According to r2SCAN, P42/nmc tetragonal HfO2, Y on 12.5% of cation sites, compensating O vacancies on 3.12% of O sites (clamped to the polar phase's (001) plane at +2% biaxial strain, in its own lowest orientation, one quasi-random Hf28Y4O62 cell) (remark: the same calculation in r2SCAN+rVV10 missed its lab check; the tetragonal cell is distorted, and is tetragonal only on average) has a mean static permittivity (at fixed strain) of 23.0, a static permittivity normal to the film (at fixed strain, with its fourfold axis in the film's plane) of 24.4, a lowest principal static permittivity (at fixed strain) of 18.3, a middle principal static permittivity (at fixed strain) of 23.9 and a highest principal static permittivity (at fixed strain) of 26.7.
At the LDA level, monoclinic (P21/c) HfO2 with Al on 6.25% of the cation sites and Mo on 3.12% of the cation sites (stress-free, one quasi-random Hf29Al2MoO64 cell) shows a mean static permittivity (at fixed strain) of 18.2, a lowest principal static permittivity (at fixed strain) of 14.9, a middle principal static permittivity (at fixed strain) of 18.8 and a highest principal static permittivity (at fixed strain) of 20.9.
According to r2SCAN, Ca-doped monoclinic ZrO2 (P21/c) with Ca on 6.25% of cation sites and charge-compensating vacancies on 3.12% of O sites (clamped to the polar phase's (001) plane at 0% biaxial strain, in its own lowest orientation, one quasi-random Zr30Ca2O62 cell) (remark: not checked against measurements) has a mean static permittivity (at fixed strain) of 19.5, a static permittivity normal to the film (at fixed strain, with its long axis along the film's normal and its twofold axis in the film's plane) of 16.8, a mean optical permittivity of 4.72, a lowest principal static permittivity (at fixed strain) of 16.6, a middle principal static permittivity (at fixed strain) of 20.7 and a highest principal static permittivity (at fixed strain) of 21.1.
At the LDA level, a (001) superlattice composed of the perovskites BaTiO3 and BaZrO3 (2 and 2 cation planes in turn, stress-free, space group Pnc2, pseudocubic axes a ≤ b, single domain at 0 K and fixed strain) (remark: the same calculation in r2SCAN+rVV10 missed its lab check; the cell is polar, so this may be a frozen ferroelectric's response) shows a mean static permittivity of 40.3, a static permittivity normal to the layers of 55.9, a static permittivity along a of 32.6, a static permittivity along b of 32.6 and a static permittivity along c of 55.9.
At the PBEsol level, Mg-doped monoclinic Hf0.5Zr0.5O2 (P21/c) with Mg on 6.25% of cation sites and charge-compensating vacancies on 3.12% of O sites (clamped to the polar phase's (111) plane at -2% biaxial strain, in its own lowest orientation, one quasi-random Hf15Zr15Mg2O62 cell) (remark: not checked against measurements; the monoclinic phase is strongly distorted) shows a mean static permittivity (at fixed strain) of 22.0, a static permittivity normal to the film (at fixed strain, with its long axis at about 55° to the film's normal, its twofold axis at about 55° to the film's normal and the normal within its acute angle) of 21.6, a mean optical permittivity of 5.00, a lowest principal static permittivity (at fixed strain) of 17.5, a middle principal static permittivity (at fixed strain) of 21.7 and a highest principal static permittivity (at fixed strain) of 26.7.
At the r2SCAN level, tetragonal (P42/nmc) HfO2 co-doped with La on 12.5% and Si on 6.25% of the cation sites, with compensating vacancies on 3.12% of the O sites (stress-free, one quasi-random Hf26La4Si2O62 cell) (remark: the same calculation in r2SCAN+rVV10 missed its lab check; the tetragonal cell is distorted, and is tetragonal only on average) shows a mean static permittivity (at fixed strain) of 26.6, a lowest principal static permittivity (at fixed strain) of 23.9, a middle principal static permittivity (at fixed strain) of 27.7 and a highest principal static permittivity (at fixed strain) of 28.2.
At the LDA level, polar orthorhombic (Pca21) ZrO2 with Y on 12.5% of the cation sites, Si on 6.25% of the cation sites and compensating vacancies on 3.12% of the O sites (stress-free, one quasi-random Zr26Y4Si2O62 cell) (remark: the polar phase is strongly distorted) shows a mean static permittivity (at fixed strain) of 31.6, a static permittivity along the long axis a (at fixed strain) of 21.8, a static permittivity along b (at fixed strain) of 27.4 and a static permittivity along the polar axis c (at fixed strain) of 45.5.
According to r2SCAN+rVV10 with PBEsol's Born charges and ε∞, perovskite BaZrO3 with 1 Ta for Zr and 1 N for O in 8 formula units (lowest arrangement found, stress-free, space group P4, pseudocubic axes a ≤ b ≤ c, single domain at 0 K and fixed strain) (remark: this method missed its lab check; its symmetry isn't settled) has a mean static permittivity of 53.1, a static permittivity along a of 54.8, a static permittivity along b of 54.8 and a static permittivity along c of 49.6.
At the r2SCAN+rVV10 level, polar orthorhombic Hf0.75Zr0.25O2 (space group 29) with cation-site Ca at 3.12% and compensating O vacancies on 1.56% of the O sublattice (stress-free, one quasi-random Hf23Zr8CaO63 cell) shows a mean static permittivity (at fixed strain) of 21.8, a static permittivity along the long axis a (at fixed strain) of 19.3, a static permittivity along b (at fixed strain) of 23.1 and a static permittivity along the polar axis c (at fixed strain) of 23.1.
According to r2SCAN+rVV10 with PBEsol's Born charges and ε∞, anatase TiO2 with 4 Sb for Ti and 1 Ti vacancy in 12 formula units (lowest arrangement found, stress-free, space group P1, the ideal anatase cell's axes a ≤ b, single domain at 0 K and fixed strain) (remark: this method missed its lab check) has a mean static permittivity of 20.1, a static permittivity along a of 24.4, a static permittivity along b of 20.3 and a static permittivity along c of 15.7.
At the r2SCAN+rVV10 with PBEsol's Born charges and ε∞ level, defective anatase TiO2 (16 f.u. cell, 2 Ti → W, 1 Ti vacancy) (lowest arrangement found, stress-free, space group C2, the ideal anatase cell's axes a ≤ b, single domain at 0 K and fixed strain) (remark: this method missed its lab check) shows a mean static permittivity of 45.8, a static permittivity along a of 57.0, a static permittivity along b of 57.0 and a static permittivity along c of 23.6.
According to PBEsol, Hf0.75Zr0.25O2 with the monoclinic P21/c structure and 6.25% cationic substitution by Ge (stress-free, one quasi-random Hf23Zr7Ge2O64 cell) has a mean static permittivity (at fixed strain) of 18.9, a lowest principal static permittivity (at fixed strain) of 15.9, a middle principal static permittivity (at fixed strain) of 19.3 and a highest principal static permittivity (at fixed strain) of 21.5.
According to LDA, a (001) superlattice of perovskite SrTiO3 and SrHfO3 (3 and 1 cation planes in turn, stress-free, space group Pc, pseudocubic axes a ≤ b, single domain at 0 K and fixed strain) (remark: the same calculation in r2SCAN+rVV10 missed its lab check; functionals disagree on how polar it is; the cell is polar, so this may be a frozen ferroelectric's response; omits the quantum motion that keeps real SrTiO3 non-polar) has a mean static permittivity of 178, a static permittivity normal to the layers of 88.0, a static permittivity along a of 223, a static permittivity along b of 223 and a static permittivity along c of 88.0.
According to LDA, perovskite-phase SrHfO3 with Sn occupying 2 of the Hf sites in 8 formula units (one quasi-random cell, stress-free, space group P21/m, pseudocubic axes a ≤ b ≤ c, single domain at 0 K and fixed strain) (remark: the same calculation in r2SCAN+rVV10 missed its lab check) has a mean static permittivity of 23.7, a static permittivity along a of 25.5, a static permittivity along b of 22.9 and a static permittivity along c of 22.8.
At the LDA level, polar o-Hf0.5Zr0.5O2 co-doped on the cation sublattice with La (6.25%) and W (3.12%) (stress-free, one quasi-random Zr15Hf14La2WO64 cell) shows a mean static permittivity (at fixed strain) of 24.9, a static permittivity along the long axis a (at fixed strain) of 21.7, a static permittivity along b (at fixed strain) of 27.6 and a static permittivity along the polar axis c (at fixed strain) of 25.3.
According to HSE06, the tetragonal (P42/nmc) phase of ZrO2 with cation-site Sc on 6.25% of cation sites and anion-site H on 3.12% of anion sites (stress-free, one quasi-random Zr30Sc2O62H2 cell) (remark: the same calculation in r2SCAN+rVV10 missed its lab check) has a mean static permittivity (at fixed strain) of 47.9, a lowest principal static permittivity (at fixed strain) of 18.9, a middle principal static permittivity (at fixed strain) of 60.3 and a highest principal static permittivity (at fixed strain) of 64.5.
At the LDA level, polar orthorhombic (Pca2_1) Hf0.5Zr0.5O2, Gd on 6.25% of cation sites, Si on 3.12% of cation sites, compensating O vacancies on 1.56% of O sites (stress-free, one quasi-random Zr15Hf14Gd2SiO63 cell) shows a mean static permittivity (at fixed strain) of 24.6, a static permittivity along the long axis a (at fixed strain) of 20.8, a static permittivity along b (at fixed strain) of 25.9 and a static permittivity along the polar axis c (at fixed strain) of 27.1.
According to LDA, tetragonal (P42/nmc) Hf0.5Zr0.5O2 co-doped with 6.25 at.% Ga and 6.25 at.% P (cation basis) (stress-free, one quasi-random Hf14Zr14Ga2P2O64 cell) (remark: the same calculation in r2SCAN+rVV10 missed its lab check; the tetragonal cell is distorted, and is tetragonal only on average) has a mean static permittivity (at fixed strain) of 31.8, a lowest principal static permittivity (at fixed strain) of 20.0, a middle principal static permittivity (at fixed strain) of 31.7 and a highest principal static permittivity (at fixed strain) of 43.8.
According to r2SCAN, polar orthorhombic (Pca2_1) HfO2, Al on 6.25% of cation sites, Gd on 6.25% of cation sites, compensating O vacancies on 3.12% of O sites (stress-free, one quasi-random Hf28Al2Gd2O62 cell) (remark: the polar phase is strongly distorted; the cell is held, and may deform if free) has a mean static permittivity (at fixed strain) of 27.4, a static permittivity along the long axis a (at fixed strain) of 19.5, a static permittivity along b (at fixed strain) of 30.1 and a static permittivity along the polar axis c (at fixed strain) of 32.6.
At the r2SCAN level, HfO2 in the monoclinic P21/c phase, Y substituting on 3.12% of cation sites and F on 1.56% of anion sites (stress-free, one quasi-random Hf31YO63F cell) shows a mean static permittivity (at fixed strain) of 17.5, a lowest principal static permittivity (at fixed strain) of 14.5, a middle principal static permittivity (at fixed strain) of 18.2 and a highest principal static permittivity (at fixed strain) of 19.8.
At the r2SCAN level, P42/nmc tetragonal ZrO2, Nd on 6.25% of cation sites, compensating O vacancies on 1.56% of O sites (clamped to the polar phase's (111) plane at +2% biaxial strain, in its own lowest orientation, one quasi-random Zr30Nd2O63 cell) (remark: the same calculation in r2SCAN+rVV10 missed its lab check; the tetragonal cell is distorted, and is tetragonal only on average; linear only in small fields) shows a mean static permittivity (at fixed strain) of 40.8, a static permittivity normal to the film (at fixed strain, with its fourfold axis at about 55° to the film's normal) of 29.2, a lowest principal static permittivity (at fixed strain) of 21.0, a middle principal static permittivity (at fixed strain) of 34.3 and a highest principal static permittivity (at fixed strain) of 67.2.
According to PBEsol, a rutile-based superlattice of TiO2 and GeO2 layered parallel to the (101) plane (2 and 2 cation planes in turn, stress-free, space group P21/c, the ideal rutile cell's axes, single domain at 0 K and fixed strain) (remark: the same calculation in r2SCAN+rVV10 missed its lab check; undoped rutile TiO2 comes out much too soft) has a mean static permittivity of 31.1, a static permittivity normal to the layers of 25.3, a static permittivity along a of 29.4, a static permittivity along b of 39.2 and a static permittivity along c of 24.9.
At the r2SCAN level, tetragonal (P42/nmc) HfO2 with Mg on 3.12% of the cation sites, compensating vacancies on 1.56% of the O sites and uncompensated vacancies on 1.56% of the O sites (stress-free, one quasi-random Hf31MgO62 cell) (remark: the same calculation in r2SCAN+rVV10 missed its lab check; the tetragonal cell is distorted, and is tetragonal only on average; the cell is held, and may deform if free; linear only in small fields; functionals disagree widely; the atoms moved further after the cell was relaxed, which leaves some stress) shows a mean static permittivity (at fixed strain) of 30.0, a lowest principal static permittivity (at fixed strain) of 19.5, a middle principal static permittivity (at fixed strain) of 31.1 and a highest principal static permittivity (at fixed strain) of 39.4.
According to HSE06, tetragonal (P42/nmc) HfO2 co-doped with 6.25 at.% Y and 6.25 at.% V (cation basis) (stress-free, one quasi-random Hf28Y2V2O64 cell) (remark: the same calculation in r2SCAN+rVV10 missed its lab check; the tetragonal cell is distorted, and is tetragonal only on average; linear only in small fields) has a mean static permittivity (at fixed strain) of 36.2, a lowest principal static permittivity (at fixed strain) of 21.5, a middle principal static permittivity (at fixed strain) of 39.0 and a highest principal static permittivity (at fixed strain) of 48.3.